Simulation summary

| formula | symmetry | method | result |
|---|---|---|---|
| LiHfSe2 | P3m1 | r2SCAN | formation energy from the elements -1.45 eV/atom |
| monoclinic PdGdRbO₃ | No. 12 | r2SCAN | theoretical density 6.89 g cm⁻³; energy above the lowest-energy combination of other phases 8 meV atom⁻¹; cohesive energy Ec 5.04 eV/atom |
| hexagonal NiY | No. 194 | PBE | formation energy from the elements -0.36 eV/atom |
| orthorhombic FeTaGe | No. 38 | r2SCAN | bulk elastic modulus 190 GPa |
| triclinic SnS₄ | No. 2 | r2SCAN+rVV10 | net magnetic moment μ 0.00 μB per atom |
| rhombohedral GeAsTe | No. 166 | r2SCANh | net magnetic moment μ 0.00 μB per atom |
| trigonal Nb₂TiScCN₃ | No. 156 | r2SCAN | net magnetic moment μ 0.00 μB per atom |
| hexagonal NiTiSi | No. 189 | r2SCAN | formation energy from the elements -0.82 eV/atom |